Si(111) with one H bonded to every outermost Si atom, etch step (*Si)GeHF2 → *SiF + GeHF(g) (GeHF leaving), periodic surface cell, 1.15 nm² in area
functional: ωB97M-V//r²SCAN+rVV10 with a CCSD(T) cluster correction
remark: r2SCAN+rVV10 missed its lab check on barriers
activation barrier: 1.47 eV

hydroxylated (101) surface of α-cristobalite SiO2, 4.9 OH nm⁻², all single silanols, reaction O-H* + SiMe3(OEt) → O-SiMe2(OEt)* + CH4 (first ligand exchange), slab model with a 1.63 nm² lateral cell
functional: HSE06-D3(BJ)//r²SCAN+rVV10
remark: r2SCAN+rVV10 missed its lab check on barriers
activation barrier (from the adsorbed state): 2.07 eV
transition-state energy (relative to the separated reactants): 1.14 eV
reverse barrier (from the adsorbed products): 3.30 eV
overall barrier (largest rise from any state to a later one, desorption included): 2.07 eV

amorphous Si3N4 with 4.3 NH2 and 4.3 NH per nm², reaction N-[C4H8O]* + Mo(NtBu)2(NMe2)2 → N-Mo(NtBu)2(NMe2)* + [C4H8O]NMe2* (Mo(NtBu)2(NMe2)2 = bis(tert-butylimido)bis(dimethylamido)molybdenum) at a full inhibitor layer of butanal (bound by butanal → C4H8O*; 0.9 per nm²), 1.16 nm² cell
functional: ωB97M-V//r²SCAN+rVV10
remark: not checked against measurements; crowded by its periodic images; from a constrained structure, not a true saddle; its edge-sharing tetrahedra may be unusually reactive; one patch of a glass that a learned potential made; the slab has a lower form
activation barrier (from the adsorbed state): 5.54 eV

Si0.5Ge0.5(100)-(2×1):H (one H per dimer atom), etch step (*Ge)2(*SiH)GeH + Cl(g) → (*Ge)2(*SiH)Ge• + HCl(g) (Cl• taking H), simulation box with 1.22 nm² in-plane area
functional: r²SCAN+rVV10
remark: this method missed its lab check on barriers; a lower path may exist; no saddle was found; one random arrangement of the alloy; semilocal DFT tends to lower or remove radicals' barriers
activation barrier (from the start of the path): 0.00 eV
overall barrier (largest rise from any state to a later one, desorption included): 0.23 eV

Nb(110) with 3.3×10¹⁴ Cl/cm² on its terrace, etch step *NbOCl2 + *Cl → NbOCl3(g) (the Nb is an adatom, and takes Cl from the terrace), periodic surface cell, 1.23 nm² in area
functional: RPBE//r²SCAN+rVV10
remark: not checked against measurements; the saddle may be that of another motion
activation barrier (from the start of the path): 0.62 eV
reverse barrier (from the adsorbed products): 0.08 eV
overall barrier (largest rise from any state to a later one, desorption included): 2.72 eV